{"compound": "Hf2CO", "space_group": "I41/amd", "method": "DFT-HSE06", "remark": "doubtful: it includes the strain energy of another functional's geometry", "energy of formation [eV per atom]": -1.76}
{"compound": "corundum-type Mn2O3", "method": "DFT-r2SCAN", "energy of formation [eV per atom]": -2.03, "experimental value": "Mn2O3 (cubic, Ia-3): formation enthalpy -959 kJ/mol, or -1.988 eV/atom"}